Q: What does DFT (r2SCAN) give for monoclinic MgPt3B (No. 5)?
A: The real relative permittivity (n² − k²) at 633 nm is -1.1 and the imaginary part of the dielectric function at 633 nm is 24.

Q: What does DFT (r2SCAN) give for tetragonal Fe6CoAl (No. 123)?
A: The real relative permittivity (n² − k²) at 633 nm is -3.2 and the imaginary part of the dielectric function at 633 nm is 18.

Task: estimate the DFT (r2SCAN) result for orthorhombic Ti3Ni4P4 (No. 71).
Answer: real relative permittivity (n² − k²) at 633 nm 6.6 and imaginary part of the dielectric function at 633 nm 21

Q: What does DFT (r2SCAN) give for monoclinic Sr2Mg3Cu2 (No. 12)?
A: The real relative permittivity (n² − k²) at 633 nm is -12 and the imaginary part of the dielectric function at 633 nm is 11.

Q: What does DFT (r2SCAN) give for orthorhombic TaRhSi (No. 62)?
A: The real relative permittivity (n² − k²) at 633 nm is 7.8 and the imaginary part of the dielectric function at 633 nm is 28.

Task: estimate the DFT (r2SCAN) result for tetragonal Y5Cu4Ag (No. 123).
Answer: real relative permittivity (n² − k²) at 633 nm -3.3 and imaginary part of the dielectric function at 633 nm 5.8

Q: What does r²SCAN+rVV10 give for Ba6P2Br3Cl (C2/m)?
A: The real relative permittivity (n² − k²) at 633 nm is 3.8 and the imaginary part of the dielectric function at 633 nm is 0.73.

Q: What does DFT (r2SCAN) give for tetragonal Sr2Cu4Zn3Ga (No. 115)?
A: The real relative permittivity (n² − k²) at 633 nm is -17 and the imaginary part of the dielectric function at 633 nm is 14.

Task: estimate the DFT (r2SCAN) result for La2Ga3Al (Fmmm).
Answer: real relative permittivity (n² − k²) at 633 nm 3.8 and imaginary part of the dielectric function at 633 nm 15

Q: What does DFT (r2SCAN) give for CuAu3Ga2 (Pmmn)?
A: The real relative permittivity (n² − k²) at 633 nm is -18 and the imaginary part of the dielectric function at 633 nm is 19.

Q: What does DFT (r2SCAN) give for Ru3RhAl4 (P4/mmm)?
A: The real relative permittivity (n² − k²) at 633 nm is -2.2 and the imaginary part of the dielectric function at 633 nm is 6.4.

Q: What does DFT (r2SCAN) give for tetragonal LaAgAuGe2 (No. 119)?
A: The real relative permittivity (n² − k²) at 633 nm is 4.0 and the imaginary part of the dielectric function at 633 nm is 15.

Q: What does DFT (r2SCAN) give for monoclinic Zr2AuAl2 (No. 12)?
A: The real relative permittivity (n² − k²) at 633 nm is -1.9 and the imaginary part of the dielectric function at 633 nm is 17.

Q: What does DFT (r2SCAN) give for tetragonal La2ScIr4Ga3 (No. 115)?
A: The real relative permittivity (n² − k²) at 633 nm is 4.7 and the imaginary part of the dielectric function at 633 nm is 19.

Task: estimate the DFT (r2SCAN) result for tetragonal MgRuP (No. 129).
Answer: real relative permittivity (n² − k²) at 633 nm 7.8 and imaginary part of the dielectric function at 633 nm 15

Q: What does DFT (r2SCAN) give for La2Mg7 (R-3m)?
A: The real relative permittivity (n² − k²) at 633 nm is -12 and the imaginary part of the dielectric function at 633 nm is 18.

Q: What does DFT (r2SCAN) give for Hf2FeRh (P4/mmm)?
A: The real relative permittivity (n² − k²) at 633 nm is 0.95 and the imaginary part of the dielectric function at 633 nm is 21.

Q: What does DFT (r2SCAN) give for rhombohedral Sc8O3N5 (No. 166)?
A: The real relative permittivity (n² − k²) at 633 nm is -2.1 and the imaginary part of the dielectric function at 633 nm is 1.0.

Task: estimate the r²SCAN+rVV10 result for orthorhombic YBiPdSe3 (No. 63).
Answer: real relative permittivity (n² − k²) at 633 nm 14 and imaginary part of the dielectric function at 633 nm 15

Q: What does DFT (r2SCAN) give for tetragonal Pd2ZnAl2 (No. 127)?
A: The real relative permittivity (n² − k²) at 633 nm is 2.6 and the imaginary part of the dielectric function at 633 nm is 30.

Q: What does r²SCAN+rVV10 give for ScZrSb2 (R-3m)?
A: The real relative permittivity (n² − k²) at 633 nm is 6.9 and the imaginary part of the dielectric function at 633 nm is 15.

Task: estimate the DFT (r2SCAN) result for α-Na2MgPb.
Answer: real relative permittivity (n² − k²) at 633 nm 8.6 and imaginary part of the dielectric function at 633 nm 27

Task: estimate the DFT (r2SCAN) result for Ba2Zn3 (Immm).
Answer: real relative permittivity (n² − k²) at 633 nm -7.2 and imaginary part of the dielectric function at 633 nm 13

Q: What does DFT (r2SCAN) give for tetragonal Sr2Pd3AgAs4 (No. 115)?
A: The real relative permittivity (n² − k²) at 633 nm is -6.6 and the imaginary part of the dielectric function at 633 nm is 7.5.

Q: What does DFT (r2SCAN) give for monoclinic PtCu2 (No. 12)?
A: The real relative permittivity (n² − k²) at 633 nm is -9.8 and the imaginary part of the dielectric function at 633 nm is 22.

Q: What does DFT (r2SCAN) give for rhombohedral CoPtGe4 (No. 166)?
A: The real relative permittivity (n² − k²) at 633 nm is 2.0 and the imaginary part of the dielectric function at 633 nm is 20.

Task: estimate the DFT (r2SCAN) result for rhombohedral CaCu8In3 (No. 160).
Answer: real relative permittivity (n² − k²) at 633 nm -11 and imaginary part of the dielectric function at 633 nm 25

Q: What does DFT (r2SCAN) give for Pd15PtBi4 (P4/mmm)?
A: The real relative permittivity (n² − k²) at 633 nm is -7.7 and the imaginary part of the dielectric function at 633 nm is 35.

Task: estimate the DFT (r2SCAN) result for tetragonal Sc4Mg3Co (No. 123).
Answer: real relative permittivity (n² − k²) at 633 nm -3.5 and imaginary part of the dielectric function at 633 nm 14

Q: What does DFT (r2SCAN) give for tetragonal Ba2RhAuGe (No. 129)?
A: The real relative permittivity (n² − k²) at 633 nm is -2.3 and the imaginary part of the dielectric function at 633 nm is 10.

Task: estimate the DFT (r2SCAN) result for orthorhombic HfRu4Al3 (No. 47).
Answer: real relative permittivity (n² − k²) at 633 nm 3.5 and imaginary part of the dielectric function at 633 nm 8.1

Q: What does DFT (r2SCAN) give for hexagonal Pd6AlSb2 (No. 189)?
A: The real relative permittivity (n² − k²) at 633 nm is -0.33 and the imaginary part of the dielectric function at 633 nm is 26.